Simulation summary

r²SCAN predicts that the rhombohedral V2Mn3CoSi2 (11-20) surface [R3m] (7.9 Å film) (remark: doubtful) has a density of states N(E) averaged over approximately E_F ± 0.2 eV of 0.439 states/eV per atom, a spin polarization near E_F of -55.44 % and a highest spin moment of any atom of 3.374 μB.

GGA-PBEsol predicts that hexagonal AlTiSiN [P63mc] has a density of states N(E) averaged over approximately E_F ± 0.2 eV of 0.597 states/eV per atom.

r²SCAN predicts that the monoclinic Ca2Ir2Al3 (001) surface [C2/m] (12.8 Å film) (remark: doubtful) has a density of states N(E) averaged over approximately E_F ± 0.2 eV of 0.428 states/eV per atom.

r²SCAN predicts that monoclinic BaPdIn [C2/m] has a density of states N(E) averaged over approximately E_F ± 0.2 eV of 0.624 states/eV per atom.

GGA-PBEsol predicts that a (001) surface slab of Pd8Al (about 8 Å thick, with In for the outermost Al) has a density of states N(E) averaged over approximately E_F ± 0.2 eV of 1.213 states/eV per atom.

HSE06+D3(BJ) predicts that a two-dimensional (2D) nanosheet of rhombohedral NiSeS [R-3m] (2 layers) has a density of states N(E) averaged over approximately E_F ± 0.2 eV of 0.378 states/eV per atom.

HSE06 gives the cubic MgTiZn2 (110) surface [Fm-3m] (4.5 Å film) a density of states N(E) averaged over approximately E_F ± 0.2 eV of 0.665 states/eV per atom.

LDA predicts that the rhombohedral InBiO2 (11-20) surface [R-3m] (8.4 Å film) has a density of states N(E) averaged over approximately E_F ± 0.2 eV of 0.308 states/eV per atom.